{"compound": "triclinic RbAlBr5Cl", "space_group": "P1, #1", "method": "r2SCAN+D3(BJ)-ATM", "remark": "doubtful: it includes the strain energy of another functional's geometry", "energy of mixing from RbAlBr6 and RbAlCl6 in the P1 structure [meV/atom]": -23.52}